Calculated properties

interstitial H near the SiO2/Si(110) interface, 0.2 Å into Si from interface 1, 1 Si bonds at q = +1, 1 Si bonds at q = -1 | HSE06 (remark: one site in one model; one charge is only metastable; this method missed its lab check) | Fermi energy relative to the Si VBM at which charge states +1 and 0 are equally stable 1.40 eV | trap level depth Ec − Et for the +1/0 transition, relative to Ec of silicon -0.28 eV | Fermi level above the amorphous SiO2 VBM at which charge states +1 and 0 have equal formation energy 4.94 eV | thermodynamic transition level (+1/0), energy below the conduction band minimum of amorphous SiO2 2.54 eV